Computed values

transition-state theory on r²SCAN+rVV10 gives (1-ethyl-1,4-cyclohexadiene)(ethylbenzene)ruthenium adsorbed on a full inhibitor layer of bis(dimethylamino)dimethylsilane (bound by SiMe2(NMe2)2 + H* → SiC4H12N* + C2H7N; 2.1 per nm²), less one molecule per cell, on amorphous SiO2 with 4.1 OH per nm² (1.45 nm² cell, gas at 10 Pa) (remark: not checked against measurements; one patch of a glass that a learned potential made; the reference layer relaxed to a lower form; the slab has a lower form; with estimated vibrations) a log10 of the equilibrium fractional coverage by the intact molecule, ignoring reactions (250 °C) of -6.0.

transition-state theory on PBEsol with r²SCAN+rVV10's prefactor gives a single Mo adatom at a B step (with a triangular microfacet) of Cu(111) (remark: the same calculation in r2SCAN+rVV10 missed its lab check on barriers; the adatom is metastable, as it's lower once it enters or rearranges the surface) a rate per path of hopping along the step's foot (25 °C) of 9e+07 s⁻¹, a rate per path of hopping along the step's foot (100 °C) of 6.5e+08 s⁻¹, a rate per path of hopping along the step's foot (250 °C) of 6.1e+09 s⁻¹ and a rate per path of hopping along the step's foot (400 °C) of 2.1e+10 s⁻¹.